First-principles data

crystal; space group; case; theory; electronic DOS in a window of about ±0.4 eV centered on the Fermi energy [states/eV per atom]
Hf2Ti3N5; I4/mmm; neutral N vacancy (VN) (next to 5 Hf and 1 Ti), 50-atom cell; PBEsol; 0.392